First-principles data

r²SCAN on r²SCAN+rVV10 geometries gives a Cl atom (bonded to Cl) of intact adsorbed Cl2 on pristine ($\bar{1}$11) facet of m-ZrO$_2$ (coverage 0.75 × 10¹⁴ cm⁻²) (remark: at best metastable, as a reacted form is lower; less sure, as electrons probably drifted into a level that the hole pulls down) an atoms-in-molecules (AIM) charge on Cl with the core vacancy present and its charge counted of 0.30 e and an adsorbate Bader electron gain in the core-hole state (overstates charge transfer) of 0.53.